Compound  Symmetry  Case  lab value  Functional  Remark  Result
trigonal Se  P3_121  -0.75% equibiaxial strain in (10-10)  unstrained Se (trigonal, P3121): highest zone-centre phonon = 237 cm⁻¹ (A1 Raman)  r2SCAN+D3(BJ)  without LO-TO splitting  highest-frequency Γ mode without LO–TO splitting 236 cm^-1
VMoSi3Ge  Cm  +4.5% equibiaxial strain in (100)  -  LDA  -  near-Fermi-level density of states (DOS, window half-width ≈ 0.2 eV) 0.373 states/eV per atom; energy relative to the unstrained structure 64.31 meV/atom; average in-plane stress (tensile positive) 16.10 GPa
WZrGe2  P-6m2  -  -  HSE06  doubtful: it includes the strain energy of another functional's geometry  heat of formation -0.12 eV per atom
Fe2AsPTe2  P-1  -  -  N12  -  heat of formation -0.46 eV per atom
LaRh2Si2N  I4/mmm  -  -  PET-OMAD-S (machine-learned potential)  -  wavenumber of the lowest-lying optical phonon at the Brillouin zone centre (negative if imaginary) 87.34 cm^-1
ordered In0.5Ga0.5AsO4  C2  -  -  MACE-MPA-0 (machine-learned potential)  -  Hill shear modulus 16.04 GPa; Hill-averaged Young's modulus 35.81 GPa; largest normal-mode wavenumber at the simulation cell's Brillouin-zone center 898.8 cm^-1; Hill-averaged Poisson ratio 0.116; longitudinal acoustic velocity (polycrystalline average) 3.230 km s⁻¹; v_t (polycrystal) 2.129 km s⁻¹
titanium silver telluride TiAg3Te4  P-43m  -  -  PBEsol  -  heat of formation -0.23 eV per atom
CoPd5GeSi2  Amm2  -  -  PBEsol  -  K_0 191 GPa
ordered Mg0.5Cd0.5SnPAs  P1  -  -  mBJ  -  conduction-band effective mass 0.12 mₑ
Mg-Cu-Zn compound Mg4CuZn  I422  -  -  LAK  -  calculated band-gap energy 0.00 eV
LaPO4  I4_1/a  -  LaPO4 (monoclinic, P21/c): formation enthalpy = -1912.5 kJ/mol, or -3.3036 eV/atom (298 K)  rMS-RPBEl  -  heat of formation -2.86 eV per atom
K2YO6Cl  Fm-3m  -  -  vdW-DF-cx  -  heat of formation -1.31 eV per atom